First-principles data

Within r²SCAN+U+rVV10, Rb2MnBr2Cl2 in Immm is found to have an energy offset ΔE to the next same-spin valence band of 0.05 eV.
Within DFT-r2SCAN, SrMg5Pt2 in Immm is found to have a volume-normalised absorption cross-section of a small spherical particle in water over 400–700 nm of 30 μm²/μm³ and a volume-normalised absorption cross-section of a small spherical particle in water over 700–1350 nm of 4.3 μm²/μm³.
Na3Np3HfS8 in R-3m was studied in r²SCAN shifted to the HSE06 gap, where its refractive index at 589 nm (E ⊥ c) equals 3.43 and its refractive index along the c axis at 589 nm equals 2.31.
beta-Li3N in P63/mmc was studied in DFT-r2SCAN, where its main component V_zz of the EFG tensor at N equals 1.04 ×10²¹ V/m², its η of the EFG at N equals 0.00, its absolute value of eQV_zz/h at the nitrogen nucleus equals 0.514 MHz and its highest N NQR frequency equals 0.386 MHz.
Within r²SCAN+rVV10, Au3Sn2Bi2 in C2/m (remark: metallic, and in good metals electrons carry most of the heat) is found to have a K/G of 3.64, a v_l of 2.87 km/s, a S-wave velocity V_S of 1.29 km/s, an average sound speed v_avg of 1.45 km/s, a Debye temperature T_D of 147 K and a glass limit of κ_lat of 0.35 W/(m K).
MgPSe2S in C2/m was studied in r²SCAN+rVV10, where its K/G equals 1.67, its v_l equals 3.85 km/s, its S-wave velocity V_S equals 2.22 km/s, its average sound speed v_avg equals 2.47 km/s, its Debye temperature T_D equals 258 K and its glass limit of κ_lat equals 0.57 W/(m K).
K3CeDy3S8 in R-3m was studied in r²SCAN+rVV10, where its hole effective mass in the ab plane equals 0.94 m₀ and its hole effective mass along c equals 12 m₀.
Within DFT-r2SCAN, BaPd4B in P6/mmm is found to have a main component V_zz of the EFG tensor at B of -0.65 ×10²¹ V/m², a η of the EFG at B of 0.00, an absolute value of eQV_zz/h at the boron nucleus of 0.634 MHz and a highest B NQR frequency of 0.317 MHz.